Simulation summary

Formula & Symmetry & Functional & Result \\
\hline
orthorhombic K2InBr3 & Immm & HSE & calculated band gap 3.57 eV \\
monoclinic Y6C2I7 & C2/m & r²SCAN+rVV10 & current spin polarization (I_maj − I_min)/(I_maj + I_min) -55 %; rms Fermi velocity 2.78 10⁵ m/s; smallest principal plasma frequency 0.41 eV; ρλ product 79.8 10⁻¹⁶ Ω m²; resistivity times electron mean free path along the axis where the product is smallest 29.7 10⁻¹⁶ Ω m²; (ρλ)_max (worst axis) 648.6 10⁻¹⁶ Ω m² \\
cubic Zr6AuIn & Fm-3m & r²SCAN & density 8.26 g/cm³; energy above the convex hull of competing phases 53 meV/atom; E_coh per atom 5.28 eV/atom; DOS at EF 0.81 per eV per atom \\
Ba3TiSi2O9 & C2/c & r²SCAN+rVV10 & density 4.17 g/cm³; E_coh per atom 6.42 eV/atom \\
trigonal Zr3NbGa2 & P-3m1 & r²SCAN & logarithmic average phonon frequency ω_log in r2SCAN 15.6 meV; r2SCAN London penetration depth λL in the clean limit 78 nm; superconducting coherence length in the clean limit 63 nm; superconducting gap variation over the Fermi surface (r2SCAN) 63 %; twice the first moment of the Eliashberg function α²F(ω) in r2SCAN 195 meV² \\
Ba3Au2O6 & Pmmm & r²SCAN & V/N 18.2 Å³ per atom \\
rhombohedral Cu3VTe3Se & R3m & r²SCAN & density 5.90 g/cm³; energy above the convex hull of competing phases 2 meV/atom; E_coh per atom 3.58 eV/atom \\
AlZrF7 & Cmme & r²SCAN & energy above the convex hull of competing phases 38 meV/atom \\